Calculated properties

According to r2SCAN meta-GGA, BaCo2Ge2 (I4/mmm) has a density of 6.79 g/cm³. According to r2SCAN+rVV10, PaO2Cl (P-3m1) has a density of 7.00 g/cm³, an energy above the lowest-energy combination of other phases of 41 meV atom⁻¹ and a cohesive energy (E_coh) of 6.84 eV per atom. At the r2SCAN meta-GGA level, Rb3FeO2 (P42/mnm) shows a density of 3.78 g/cm³, an energy above the lowest-energy combination of other phases of 33 meV atom⁻¹ and a cohesive energy (E_coh) of 3.29 eV per atom. At the r2SCAN+rVV10 level, La3SbSe3 (R3c) shows a density of 6.56 g/cm³, an energy above the lowest-energy combination of other phases of 1 meV atom⁻¹ and a cohesive energy (E_coh) of 5.49 eV per atom.